First-principles data

With PBEsol, we obtain for NaGdSe2 [#166] a lattice constant a of 4.132 Å, a lattice constant c of 20.62 Å, a density of 5.527 g/cm³, a mean distance to the nearest neighbour of 2.905 Å, a shortest distance from Na to its first shell of neighbours of 3.014 Å and a longest distance from Na to its first shell of neighbours of 3.014 Å. As measured, it has a = 4.166, c = 20.82 Å (α-NaFeO2 type, hexagonal axes). With HSE06, we obtain for YMn2Ga2C [#123] ([100] axis strained by -3%, remaining dimensions unchanged) a density of states within about 0.2 eV of the Fermi level of 0.276 states/eV per atom, a spin polarisation near the Fermi level of 5.23 %, a largest spin moment on one atom of 3.225 μB, an energy relative to the unstrained cell of 9.556 meV/atom and a uniaxial stress, positive in tension of -7.186 GPa. Calculations on Ru3Pt2Ni [#123] with r²SCAN yield a volume of 13.6 Å³/atom. Calculations on Ga2AlPSb2 [P3m1] with HSE06 yield a calculated smallest direct gap of 0.781 eV. With PBEsol, we obtain for Cd7Se2Te5 [#12] a lowest optical phonon at the zone centre (negative if imaginary) of 35.14 cm⁻¹. Calculations on TaNb2 [Fd-3m] with r2SCAN-L yield a volume of 18.6 Å³/atom. With rVV10, we obtain for ZrSnPtSe6 [Cm] a shear modulus (Hill average) of 19.40 GPa, a Young's modulus (Hill average) of 49.57 GPa, a Poisson's ratio (Hill average) of 0.278 and a hole mass (harmonic mean over directions) of 0.324 m_e. With TM, we obtain for NbTiSi4 [#38] a density of states within about 0.2 eV of the Fermi level of 0.417 states/eV per atom. With RPA@r2SCAN, we obtain for YInGa2N4 [I-4] a formation energy of -0.63 eV/atom. With PBEsol, we obtain for Pt4NiHg [#123] (remark: doubtful) a magnetic moment of 0.23 μB/atom. With r²SCAN, we obtain for ScZr4Tl [#65] (remark: without LO-TO splitting) a highest zone-center phonon of 207 cm-1. With HSE06, we obtain for C [#166] (ε_[0001] = +2.4%, uniaxial) a calculated band gap of 0.00 eV. In the lab, unstrained C (diamond, Fd-3m) shows a band gap of 5.48 eV (0 K). Calculations on CsRbOsO2F4 [#8] with PBEsol yield a shear modulus (Hill average) of 10.40 GPa, a Young's modulus (Hill average) of 26.89 GPa, a highest zone-centre vibration of the computed cell of 930.0 cm⁻¹, an energy of mixing from Rb2OsO2F4 and Cs2OsO2F4 in the C2/m structure of 4.813 meV/atom, a Poisson's ratio (Hill average) of 0.292 and a longitudinal speed of sound in a polycrystal of 2.561 km/s. Calculations on HfTi2Ru3Fe3Ge3 [#44] with vdW-DF2 yield a volume of 14.5 Å³/atom. With rVV10, we obtain for CaMgK2I6 [#6] a volume of 39.3 Å³/atom. With HSE06, we obtain for CaSi2Al2 [#129] a formation energy of -0.16 eV/atom. With r²SCAN, we obtain for MgCN2 [#166] (ε_[0001] = +1%, uniaxial) an energy relative to the unstrained cell of 1.254 meV/atom and a uniaxial stress, positive in tension of 3.767 GPa. Calculations on InAlCl6 [#5] with LDA (remark: doubtful) yield a hole mass (harmonic mean over directions) of 2.287 m_e. Calculations on Ta3Cr2 [#166] with RPA@r2SCAN yield a formation energy of 0.01 eV/atom. Calculations on Zr3S2SeTe3 [#146] with r2SCAN+rVV10 yield a bulk modulus of 30 GPa. With PBEsol+D3(BJ), we obtain for BeCu2SnSe2S2 [#5] an electron effective mass of 0.08 m_e. Calculations on W8AlC3 [#89] with PBEsol (remark: doubtful: the cell and its end members may not have kept one structure) yield an energy of mixing from W2Al and W2C in the I4/mcm structure of 72.79 meV/atom. With r2SCAN+D4, we obtain for KCuCl2 [#122] (-1.5% (001) biaxial strain) a volume of 23.4 Å³/atom. With PBEsol, we obtain for Mg2TiGeO6 [#12] a lowest optical phonon at the zone centre (negative if imaginary) of -102.3 cm⁻¹, a mean electronic relative permittivity of 4.869 and a long-wavelength refractive index (mean over directions) of 2.207. Calculations on Sc3In2Al [#123] with MACE-MPA-0 (machine-learned potential) yield a volume of 21.7 Å³/atom. Calculations on TaNb7 [#123] (constrained to the TaW7 lattice) with MACE-MPA-0 (machine-learned potential) yield a lowest optical phonon at the zone centre (negative if imaginary) of 126.7 cm⁻¹. With HSE06, we obtain for TiNbGaAl [Pmmm] a mean Fermi velocity of 6.476 10⁵ m/s, a shear modulus (Hill average) of 73.58 GPa, a Young's modulus (Hill average) of 188.5 GPa, a Poisson's ratio (Hill average) of 0.281, a longitudinal speed of sound in a polycrystal of 6.259 km/s and a transverse speed of sound in a polycrystal of 3.454 km/s. With MS0, we obtain for TaVN2 [#174] a volume of 10.5 Å³/atom. Calculations on Al6Ge5 [R-3c] with GW (G0W0@r2SCAN) yield a calculated band gap of 0.78 eV. With PBEsol+DMFT, we obtain for HfFe4Pd [#216] a largest lasting moment of a d shell in the paramagnet of 1.565 μB, a largest instantaneous moment of a d shell of 2.265 μB and a mass enhancement of the quasiparticles of 3.583. Calculations on TiNb2Si2 [#127] with r²SCAN yield a volume of 15.5 Å³/atom. With PBEsol, we obtain for Mg3Sb2O8 [#166] a static dielectric constant of 11.2.